First-principles data

| Formula | Symmetry | Case | Method | Extinction ratio of the wire grid at 248 nm [dB] | Wire-grid transmittance T at λ = 248 nm [%] |
|---|---|---|---|---|---|
| B2 FeTi | - | - | Meep, on r2SCAN | 29.7 | 66 |
| NdCu3Fe4O12 | Im-3 | gap: own, wavelength: 248, period: 100, width: 30, height: 150 | Meep, on r2SCAN+U | 12.9 | 37 |